Computed values

A C dopant on an O site in Zn$_3$O$_9$S$_2$ [P2$_1$/m, monoclinic] (2e (0.63, 0.25, 0.26)) was studied in r2SCAN with HSE06 band edges, where its transition level above valence band (+2/+1) equals 1.75 eV, its transition level below conduction band (+2/+1) equals 3.87 eV, its transition level above valence band (+1/0) equals 2.39 eV, its transition level below conduction band (+1/0) equals 3.23 eV, its transition level above valence band (0/-1) equals 4.04 eV and its transition level below conduction band (0/-1) equals 1.58 eV.
Within HSE06 hybrid DFT, a (110)-oriented UCoBa$_2$O$_6$ surface [Fm-3m, cubic] (half a layer of O termination above Ba$_2$CoUO$_2$, from the bulk band edges) is found to have an electron affinity of 3.16 eV.